According to PET-OMAD-S (machine-learned potential), BAl2N2As (P3m1) has an isotropic shear modulus μ (Hill approximation) of 99.34 GPa, a Hill-averaged Young's modulus of 247.2 GPa, a single-crystal elastic constant C11 of 321.0 GPa, a single-crystal elastic constant C12 of 97.39 GPa, a single-crystal elastic constant C13 of 71.33 GPa and a single-crystal elastic constant C33 of 327.9 GPa.